r²SCAN gives ErGePt in No. 62 an unscreened Drude plasma energy of 4.21 eV, a lowest unscreened intraband plasma energy over electric-field directions of 3.71 eV, a lowest-energy plasmon of 16.42 eV, a solar absorptance of an opaque sample of 49 %, a fraction of daylight transmitted by a 10-nm-thick film of 34 % and a spectral width of the hyperbolic regime of 0.00 eV. r²SCAN predicts that La2Ir4ZnP3 in P-4m2 has an unscreened Drude plasma energy of 3.14 eV, a lowest unscreened intraband plasma energy over electric-field directions of 1.97 eV, a lowest-energy plasmon of 16.53 eV, a solar absorptance of an opaque sample of 51 %, a fraction of daylight transmitted by a 10-nm-thick film of 26 % and a spectral width of the hyperbolic regime of 0.00 eV. r²SCAN gives Au4Ca2Zn5 in No. 69 an unscreened Drude plasma energy of 4.98 eV, a lowest unscreened intraband plasma energy over electric-field directions of 4.63 eV, a lowest-energy plasmon of 8.43 eV, a LSPR quality factor −ε′/ε″ (λ = 633 nm) of 0.57, a solar absorptance of an opaque sample of 32 % and a fraction of daylight transmitted by a 10-nm-thick film of 30 %. r²SCAN gives LaAl in Cmcm an unscreened Drude plasma energy of 2.58 eV, a lowest unscreened intraband plasma energy over electric-field directions of 1.99 eV, a lowest-energy plasmon of 12.07 eV, a LSPR quality factor −ε′/ε″ (λ = 633 nm) of 0.12, a solar absorptance of an opaque sample of 37 % and a fraction of daylight transmitted by a 10-nm-thick film of 18 %. r²SCAN gives BaGe2In3 in No. 12 an unscreened Drude plasma energy of 2.85 eV, a lowest unscreened intraband plasma energy over electric-field directions of 2.51 eV, a lowest-energy plasmon of 11.38 eV, a solar absorptance of an opaque sample of 40 %, a fraction of daylight transmitted by a 10-nm-thick film of 15 % and a spectral width of the hyperbolic regime of 0.00 eV. r²SCAN gives HfSnTa2 in No. 11 an unscreened Drude plasma energy of 3.85 eV, a lowest unscreened intraband plasma energy over electric-field directions of 2.46 eV, a lowest-energy plasmon of 19.24 eV, a solar absorptance of an opaque sample of 45 %, a fraction of daylight transmitted by a 10-nm-thick film of 24 % and a spectral width of the hyperbolic regime of 0.00 eV. r²SCAN gives Au2YZn3 in No. 12 an unscreened Drude plasma energy of 4.62 eV, a lowest unscreened intraband plasma energy over electric-field directions of 3.34 eV, a lowest-energy plasmon of 12.77 eV, a LSPR quality factor −ε′/ε″ (λ = 633 nm) of 0.80, a solar absorptance of an opaque sample of 31 % and a fraction of daylight transmitted by a 10-nm-thick film of 29 %. r²SCAN predicts that Ba3Sr in P4/mmm has an unscreened Drude plasma energy of 1.94 eV, a lowest unscreened intraband plasma energy over electric-field directions of 1.80 eV, a lowest-energy plasmon of 7.05 eV, a LSPR quality factor −ε′/ε″ (λ = 633 nm) of 0.62, a solar absorptance of an opaque sample of 46 % and a fraction of daylight transmitted by a 10-nm-thick film of 55 %. r²SCAN gives Au2BaH6K in No. 15 an unscreened Drude plasma energy of 2.34 eV, a lowest unscreened intraband plasma energy over electric-field directions of 1.36 eV, a solar absorptance of an opaque sample of 69 %, a fraction of daylight transmitted by a 10-nm-thick film of 79 %, a spectral width of the hyperbolic regime of 0.00 eV and an average imaginary part of the interband relative permittivity (800–2500 nm) of 7.8. r²SCAN predicts that In6LaSn in No. 65 has an unscreened Drude plasma energy of 5.97 eV, a lowest unscreened intraband plasma energy over electric-field directions of 5.84 eV, a lowest-energy plasmon of 11.65 eV, a LSPR quality factor −ε′/ε″ (λ = 633 nm) of 1.3, a solar absorptance of an opaque sample of 20 % and a fraction of daylight transmitted by a 10-nm-thick film of 19 %. r²SCAN predicts that CS3Ti3 in No. 11 has an unscreened Drude plasma energy of 1.97 eV, a lowest unscreened intraband plasma energy over electric-field directions of 0.78 eV, a lowest-energy plasmon of 21.42 eV, a solar absorptance of an opaque sample of 56 %, a fraction of daylight transmitted by a 10-nm-thick film of 38 % and a spectral width of the hyperbolic regime of 0.49 eV. r2SCAN+rVV10 predicts that CIrSr2 in No. 71 has an unscreened Drude plasma energy of 4.27 eV, a lowest unscreened intraband plasma energy over electric-field directions of 2.09 eV, a lowest-energy plasmon of 4.29 eV, an above-plasmon transparency window width of 0.00 eV, a LSPR quality factor −ε′/ε″ (λ = 633 nm) of 0.44 and a solar absorptance of an opaque sample of 51 %. r²SCAN predicts that Au2BaCa2 in No. 139 has an unscreened Drude plasma energy of 3.42 eV, a lowest-energy plasmon of 3.15 eV, an above-plasmon transparency window width of 0.00 eV, a LSPR quality factor −ε′/ε″ (λ = 633 nm) of 1.4, a solar absorptance of an opaque sample of 32 % and a fraction of daylight transmitted by a 10-nm-thick film of 53 %. r²SCAN gives As3Sc8SeTe4 in No. 166 an unscreened Drude plasma energy of 3.15 eV, a lowest unscreened intraband plasma energy over electric-field directions of 2.18 eV, a lowest-energy plasmon of 17.14 eV, a solar absorptance of an opaque sample of 60 %, a fraction of daylight transmitted by a 10-nm-thick film of 50 % and a spectral width of the hyperbolic regime of 0.44 eV. r²SCAN gives Co2Hf3Sc in No. 26 an unscreened Drude plasma energy of 2.80 eV, a lowest unscreened intraband plasma energy over electric-field directions of 2.27 eV, a lowest-energy plasmon of 16.11 eV, a solar absorptance of an opaque sample of 47 %, a fraction of daylight transmitted by a 10-nm-thick film of 22 % and a spectral width of the hyperbolic regime of 0.00 eV. r²SCAN gives Sc3Ga2Al in P4/mmm an unscreened Drude plasma energy of 3.60 eV, a lowest unscreened intraband plasma energy over electric-field directions of 3.31 eV, a lowest-energy plasmon of 14.43 eV, a LSPR quality factor −ε′/ε″ (λ = 633 nm) of 0.06, a solar absorptance of an opaque sample of 42 % and a fraction of daylight transmitted by a 10-nm-thick film of 18 %.